Simulation summary

Q: What does PET-OMat-S (machine-learned potential) give for GaInNi4Zn2 (space group Pmmm, #47)?
A: The bulk modulus is 138 GPa.

Q: What does PBE+D3 give for AlAsIn2P2 (space group P3m1, #156)?
A: The bulk modulus is 64 GPa.

Task: estimate the MACE-MPA-0 (machine-learned potential) result for Ge7Pb (space group P3m1, #156).
Answer: bulk modulus 61 GPa

Task: estimate the GGA-PBE result for AlAs2In2Sb (space group P3m1, #156).
Answer: bulk modulus 47 GPa

Task: estimate the BLYP result for vacancy-ordered double perovskite rubidium hexachlorozirconate (space group Fm-3m, #225).
Answer: bulk modulus 11 GPa

Q: What does PET-OMat-S (machine-learned potential) give for AlBi8Ga7 (space group P-4m2, #115)?
A: The bulk modulus is 36 GPa.

Q: What does GGA-PBE give for CuAu-ordered GaInSb2 (space group P-4m2, #115)?
A: The bulk modulus is 40 GPa.

Q: What does MACE-MPA-0 (machine-learned potential) give for Y3TiO6 (space group P-62m)?
A: The bulk modulus is 87 GPa.